Computed values

| Crystal | Symmetry | Functional | Remark | Electron effective mass m* [m_0] |
|---|---|---|---|---|
| KCs2P | Fm-3m | HSE06 | - | 0.20 |
| Ba4CuAuO4Cl2 | C2/m | HISS | - | 0.78 |
| Sc3Y2GaN6 | P3m1 | r2SCAN | doubtful: two programs disagree under PBEsol | 0.55 |
| Al2CN2O2 | P63/mmc | r2SCAN | - | 1.56 |
| YAgTeSe | Cmm2 | r2SCAN | - | 0.41 |
| Pb4MgS3Se2 | I4mm | PBEsol | - | 0.25 |
| InGa6P7 | Imm2 | PBEsol | doubtful | 0.32 |
| SnZn3SSe3 | P3m1 | PBEsol | doubtful: the gap is so narrow that the bands may be inverted | 0.66 |
| Cs3Sc2AlSb3H3 | R3 | r2SCAN | doubtful | 1.29 |
| CsBaAs | P4/nmm | PBEsol | - | 0.26 |
| LiLuPdSn | F-43m | r2SCAN | - | 0.48 |
| Sr2Hf3S8 | C2/m | HLE16 | doubtful | 0.98 |